Compound & System & Functional & Remark & Result \\
\hline
gas-phase abstraction Rh(C2H4)2(acac) + Br → Rh(CH3C(O)CHC(CH2)O)(C2H4)2 + HBr & acac: acetylacetonate & ωB97M-V//ωB97X-D3(BJ) & this method missed its lab check on transition metals' reaction enthalpies & reaction enthalpy at 298 K 37.6 kJ/mol; Gibbs energy of reaction at 100 °C and 1 bar 27.7 kJ/mol; Gibbs energy of reaction at 200 °C and 1 bar 24.5 kJ/mol; Gibbs energy of reaction at 300 °C and 1 bar 21.1 kJ/mol; Gibbs energy of reaction at 400 °C and 1 bar 17.7 kJ/mol \\
gas-phase protolysis Ru(Me-amd)2(CO)2 + (CH3)3CNH2 → Ru((CH3)3CNH)(Me-amd)(CO)2 + HMe-amd & HMe-amd: N,N'-dimethylacetamidine, Me-amd: N,N'-dimethylacetamidinate & r2SCAN-D4//ωB97X-D3(BJ) (ωB97X-V for some structures) & the same calculation in ωB97M-V missed its lab check on transition metals' reaction enthalpies & reaction enthalpy at 298 K 93.9 kJ/mol \\